First-principles data

r²SCAN+rVV10 gives SrRhIO6 (No. 149) a net magnetization of 0.00 Bohr magnetons per atom. r2SCAN gives MgTiN2 (No. 166) a net magnetization of 0.00 Bohr magnetons per atom. r2SCAN gives Li3Ni2 (I41/amd) a net magnetization of 0.00 Bohr magnetons per atom. rev-vdW-DF2 gives NH4In2I3 (No. 38) a net magnetization of 0.00 Bohr magnetons per atom.